Simulation summary

Within r2SCAN+U+rVV10, Ti2I3Br (space group Pmn21) is found to have a Ti 3d orbital occupancy per atom of 2.7, an occupied Ti 3d band center relative to the valence band maximum of -1.06 eV, an I 5p orbital occupancy per atom of 5.4, an occupied I 5p band center relative to the valence band maximum of -2.95 eV, a Br 4p orbital occupancy per atom of 5.5 and an occupied Br 4p band center relative to the valence band maximum of -3.78 eV.
nickel molybdate (NiMoO4) (space group No. 14) was studied in r2SCAN+U, where its Ni 3d orbital occupancy per atom equals 8.1, its occupied Ni 3d band center relative to the valence band maximum equals -2.35 eV, its Mo 4d orbital occupancy per atom equals 3.4, its occupied Mo 4d band center relative to the valence band maximum equals -4.02 eV, its O 2p orbital occupancy per atom equals 4.8 and its occupied O 2p band center relative to the valence band maximum equals -2.59 eV.
Cs2SiB4S9 (space group C2) was studied in r2SCAN+rVV10, where its Cs 5p orbital occupancy per atom equals 6.0, its occupied Cs 5p band center relative to the valence band maximum equals -7.84 eV, its Si 3p orbital occupancy per atom equals 2.2, its B 2p orbital occupancy per atom equals 2.3, its S 3p orbital occupancy per atom equals 4.5 and its occupied S 3p band center relative to the valence band maximum equals -2.75 eV.
Al2BCa2FeO16Si4 (space group No. 2) was studied in r2SCAN+U, where its B 2p orbital occupancy per atom equals 1.0, its occupied B 2p band center relative to the valence band maximum equals -6.83 eV, its O 2p orbital occupancy per atom equals 5.2 and its occupied O 2p band center relative to the valence band maximum equals -3.79 eV.
Mg2AgAu (space group P4/mmm) was studied in r²SCAN, where its Ag 4d orbital occupancy per atom equals 9.9, its centre of gravity of the occupied Ag 4d states with respect to the Fermi energy equals -5.45 eV, its Au 5d orbital occupancy per atom equals 9.8 and its centre of gravity of the occupied Au 5d states with respect to the Fermi energy equals -5.04 eV.
Within r²SCAN, Ti2Pd2Pt (space group Cmcm) is found to have a Ti 3d orbital occupancy per atom of 2.8, a centre of gravity of the occupied Ti 3d states with respect to the Fermi energy of -2.42 eV, a Pd 4d orbital occupancy per atom of 9.2, a centre of gravity of the occupied Pd 4d states with respect to the Fermi energy of -3.63 eV, a Pt 5d orbital occupancy per atom of 8.9 and a centre of gravity of the occupied Pt 5d states with respect to the Fermi energy of -4.07 eV.
Within r²SCAN, Ag6InBi (space group Pmm2) is found to have a Bi 6s orbital occupancy per atom of 1.9, a centre of gravity of the occupied Bi 6s states with respect to the Fermi energy of -11.12 eV, a Bi 6p orbital occupancy per atom of 3.7 and a centre of gravity of the occupied Bi 6p states with respect to the Fermi energy of -3.35 eV.
Within r²SCAN, Al2Au4Ba3Zn2 (space group No. 164) is found to have a Ba 5p orbital occupancy per atom of 6.0, a centre of gravity of the occupied Ba 5p states with respect to the Fermi energy of -13.99 eV, an Au 5d orbital occupancy per atom of 9.7, a centre of gravity of the occupied Au 5d states with respect to the Fermi energy of -5.00 eV, a Zn 3d orbital occupancy per atom of 10 and a centre of gravity of the occupied Zn 3d states with respect to the Fermi energy of -7.65 eV.
Within r²SCAN, B5H2Li3O10 (space group No. 92) is found to have a H 1s orbital occupancy per atom of 0.4, an occupied H 1s band center relative to the valence band maximum of -5.98 eV, a B 2p orbital occupancy per atom of 1.1, an occupied B 2p band center relative to the valence band maximum of -5.04 eV, an O 2p orbital occupancy per atom of 5.0 and an occupied O 2p band center relative to the valence band maximum of -2.94 eV.
Within r²SCAN, IrO6Sc3 (space group No. 148) is found to have a Sc 3d orbital occupancy per atom of 1.2, an occupied Sc 3d band center relative to the valence band maximum of -4.57 eV, an Ir 5d orbital occupancy per atom of 7.1, an occupied Ir 5d band center relative to the valence band maximum of -2.28 eV, an O 2p orbital occupancy per atom of 5.0 and an occupied O 2p band center relative to the valence band maximum of -4.31 eV.
As4Ni7Ti3 (space group No. 12) was studied in r²SCAN, where its As 4p orbital occupancy per atom equals 3.9 and its centre of gravity of the occupied As 4p states with respect to the Fermi energy equals -5.22 eV.
Within r²SCAN, Ba4O12Re2Y (space group No. 166) is found to have an O 2p orbital occupancy per atom of 4.9 and a centre of gravity of the occupied O 2p states with respect to the Fermi energy of -4.60 eV.
CaCu2Ga4Y (space group No. 38) was studied in r²SCAN, where its Ga 4p orbital occupancy per atom equals 2.5 and its centre of gravity of the occupied Ga 4p states with respect to the Fermi energy equals -2.98 eV.
Within r²SCAN, Ca6RhAg5 (space group Cmmm) is found to have a Rh 4d orbital occupancy per atom of 9.0, a centre of gravity of the occupied Rh 4d states with respect to the Fermi energy of -1.64 eV, an Ag 4d orbital occupancy per atom of 9.9 and a centre of gravity of the occupied Ag 4d states with respect to the Fermi energy of -5.13 eV.
Within r²SCAN, B3CoCr3 (space group No. 63) is found to have a Cr 3d orbital occupancy per atom of 5.1, a centre of gravity of the occupied Cr 3d states with respect to the Fermi energy of -2.68 eV, a Co 3d orbital occupancy per atom of 7.8, a centre of gravity of the occupied Co 3d states with respect to the Fermi energy of -2.43 eV, a B 2p orbital occupancy per atom of 2.6 and a centre of gravity of the occupied B 2p states with respect to the Fermi energy of -4.97 eV.
CaCu2Zr (space group No. 123) was studied in r²SCAN, where its Zr 4d orbital occupancy per atom equals 3.4, its centre of gravity of the occupied Zr 4d states with respect to the Fermi energy equals -2.08 eV, its Cu 3d orbital occupancy per atom equals 9.7 and its centre of gravity of the occupied Cu 3d states with respect to the Fermi energy equals -3.25 eV.
BaCaGaGeN (space group No. 11) was studied in r²SCAN, where its Ge 4s orbital occupancy per atom equals 1.5, its centre of gravity of the occupied Ge 4s states with respect to the Fermi energy equals -8.08 eV, its Ge 4p orbital occupancy per atom equals 3.6, its centre of gravity of the occupied Ge 4p states with respect to the Fermi energy equals -1.87 eV, its N 2p orbital occupancy per atom equals 4.5 and its centre of gravity of the occupied N 2p states with respect to the Fermi energy equals -2.61 eV.
DyCu4Al8 (space group I4/mmm) was studied in r²SCAN, where its Dy 5d orbital occupancy per atom equals 2.6, its centre of gravity of the occupied Dy 5d states with respect to the Fermi energy equals -2.86 eV, its Cu 3d orbital occupancy per atom equals 9.7, its centre of gravity of the occupied Cu 3d states with respect to the Fermi energy equals -4.42 eV, its Al 3p orbital occupancy per atom equals 2.3 and its centre of gravity of the occupied Al 3p states with respect to the Fermi energy equals -4.46 eV.
AgAsI6K2 (space group No. 146) was studied in r2SCAN+rVV10, where its As 4p orbital occupancy per atom equals 2.7, its I 5p orbital occupancy per atom equals 5.4 and its occupied I 5p band center relative to the valence band maximum equals -1.40 eV.
Ca2Se6Tl3U (space group No. 12) was studied in r2SCAN+rVV10, where its Se 4p orbital occupancy per atom equals 4.7 and its occupied Se 4p band center relative to the valence band maximum equals -1.81 eV.
Within r²SCAN, PbAu2F8 (space group I422) is found to have a Pb 6s orbital occupancy per atom of 1.9, an occupied Pb 6s band center relative to the valence band maximum of -4.29 eV, a Pb 6p orbital occupancy per atom of 0.6, an occupied Pb 6p band center relative to the valence band maximum of -3.73 eV, an Au 5d orbital occupancy per atom of 8.6 and an occupied Au 5d band center relative to the valence band maximum of -2.88 eV.
SrPtZn2Sn (space group Imm2) was studied in r²SCAN, where its Pt 5d orbital occupancy per atom equals 9.3, its centre of gravity of the occupied Pt 5d states with respect to the Fermi energy equals -3.23 eV, its Zn 3d orbital occupancy per atom equals 10, its centre of gravity of the occupied Zn 3d states with respect to the Fermi energy equals -7.40 eV, its Sn 5s orbital occupancy per atom equals 1.7 and its centre of gravity of the occupied Sn 5s states with respect to the Fermi energy equals -7.60 eV.
C6H2O2N2Cl2 (space group No. 2) was studied in r2SCAN+rVV10, where its C 2p orbital occupancy per atom equals 2.4, its occupied C 2p band center relative to the valence band maximum equals -5.38 eV, its H 1s orbital occupancy per atom equals 0.6, its occupied H 1s band center relative to the valence band maximum equals -5.83 eV, its O 2p orbital occupancy per atom equals 3.9 and its occupied O 2p band center relative to the valence band maximum equals -4.98 eV.
Br2FLa (space group No. 160) was studied in r2SCAN+rVV10, where its La 5d orbital occupancy per atom equals 1.2, its occupied La 5d band center relative to the valence band maximum equals -2.51 eV, its La 4f orbital occupancy per atom equals 0.2, its occupied La 4f band center relative to the valence band maximum equals -1.99 eV, its Br 4p orbital occupancy per atom equals 5.3 and its occupied Br 4p band center relative to the valence band maximum equals -1.11 eV.